First-principles data

| Formula | Case | Theory | Remark | Si 2p3/2 binding energy (referenced to the vacuum level of the adsorbate-free surface, calibrated to one measured line) [eV] | Si 2p3/2 core-level shift with respect to the substrate line [eV] |
|---|---|---|---|---|---|
| clean (100) surface of silicon with p(2×2) ordering of buckled dimers | surface Si atom (bonded to 3 Si, and to Si of the adsorbate; 0.3 Å below the adsorbate-free surface's top heavy atom) beside reacted SiBr4 (split into Br3Si (on Si) and Br (on Si)), coverage = 0.85/nm2 | HSE06 ΔSCF on r2SCAN+rVV10 geometries | its lab check passed, but had no case like this; other products may be lower | 104.61 | 0.32 |
| silanol-terminated SiO2 (α-cristobalite, (101) face) with 4.9 single ≡Si–OH sites per nm² | Si atom (in C3H9Si; bonded to 3 C, and to O of the surface) of the adsorbed product of the step O-H* + SiMe3Cl → O-SiMe3* + HCl, coverage = 0.61/nm2 | HSE06 ΔSCF on r2SCAN+rVV10 geometries | its lab check passed, but had no case like this; the product may have lower forms | 106.45 | -2.24 |